Y$_6$CP$_2$S$_3$ [C2/m, #12] (+1.5% [100]/[010] shear strain) was studied in DFT (PBEsol), where its electronic DOS in a window of about ±0.4 eV centered on the Fermi energy equals 0.248 states/eV per atom, its strain-induced change in total energy equals 0.764 meV/atom and its shear stress equals 0.801 GPa. LaFCl$_2$ [R3m, #160] was studied in r2SCAN+D3(BJ), where its volume equals 23.8 Å³ per atom. Within optB88-vdW, the scandium indium telluride Sc$_2$InTe [R3m, #160] is found to have a formation enthalpy of -0.65 eV/atom. Within DFT (PBEsol), FeCo2Rh [I-4m2] is found to have a calculated band gap of 0.00 eV. Within DFT (PBEsol), the cobalt germanide CoGe$_2$ [C2/m, #12] is found to have a volume of 14.1 Å³ per atom. Sr8RuIrO12 [R-3] was studied in DFT (PBEsol), where its calculated band gap equals 0.00 eV. Within DFT (r2SCAN), the gold tantalum hydride AuTaH$_6$ [R-3m, #166] is found to have a volume of 7.0 Å³ per atom. Ba6Ni5Se15 [R32] was studied in DFT (LDA) (remark: doubtful: it includes the strain energy of another functional's geometry), where its formation enthalpy equals -0.96 eV/atom. Within DFT (PBEsol), cubic PbCsBr$_3$ [Pm-3m, #221] (-1.5% [001] uniaxial strain) is found to have a ρ$_{calc}$ of 4.826 g/cm^3, an average distance from each atom to its closest neighbor of 3.155 Å, a shortest center-to-vertex distance in the Cs coordination polyhedron of 4.121 Å, a distance from cesium to the furthest atom in its first coordination sphere of 4.155 Å and an average transverse strain of 0.171 %. As measured, unstrained PbCsBr3 (orthorhombic, Pnma) has a density of 4.86 g/cm³. PbGeTe$_6$ [P4/mmm, #123] was studied in DFT (LDA), where its electronic DOS in a window of about ±0.2 eV centered on the Fermi energy equals 0.408 states/eV per atom. CoNi$_{12}$Ag$_3$ intermetallic [P4/mmm, #123] was studied in DFT (r2SCAN), where its electronic DOS in a window of about ±0.4 eV centered on the Fermi energy equals 1.089 states/eV per atom, its electron spin polarization in an energy window around E$_F$ equals -71.05 %, its polycrystalline shear modulus in the Voigt-Reuss-Hill approximation equals 78.84 GPa, its E$_{VRH}$ equals 207.2 GPa, its elastic stiffness coefficient c$_{11}$ equals 249.3 GPa and its elastic stiffness coefficient c$_{12}$ equals 150.5 GPa. Within HSE06+D3(BJ), Zr$_2$GePTe$_2$ [P-4m2, #115] (remark: doubtful: it includes the strain energy of another functional's geometry) is found to have a formation enthalpy of -1.07 eV/atom. B$_2$Al$_3$N$_4$P [I-4m2, #119] was studied in HSE12s, where its calculated smallest direct gap equals 2.153 eV. Within DFT (LDA), Os$_2$Fe$_4$GaSn intermetallic [Amm2, #38] (+2.4% biaxial (010) strain at constant perpendicular cell length) is found to have a total magnetic moment per atom of 1.22 μ_B/atom. Within DFT (r2SCAN), Nb$_2$NiAl$_3$ intermetallic [P6$_3$/mmc, #194] is found to have an electronic DOS in a window of about ±0.4 eV centered on the Fermi energy of 0.459 states/eV per atom. Within DFT (PBEsol), the sodium cadmium bromide Na$_2$CdBr$_4$ [Cmmm, #65] (-2.25% [001] uniaxial strain) is found to have a volume of 28.7 Å³ per atom.